antimony–hafnium neutral-atom pair in isolation, lowest electronic state found, unrestricted calculation / scalar-relativistic LDA (remark: unlike r2SCAN's) / net number of unpaired spins (1.4 Å apart): 1
an isolated pair of neutral Ni and Kr atoms, lowest electronic state found, spin-unrestricted / scalar-relativistic MP2 (remark: less sure, as one determinant describes the pair poorly; unlike r2SCAN's) / net number of unpaired spins (2 Å apart): 2